Calculated properties

Task: estimate the PBEsol result for diffusion of nitrogen in bulk copper (remark: the same calculation in r2SCAN missed its lab check).
Answer: activation energy for interstitial N migration 1.08 eV